Simulation summary

LaNbO4 (P21, monoclinic)
functional: PBEsol
mean distance between the lanthanum site and the 7 closest atoms: 2.463 angstrom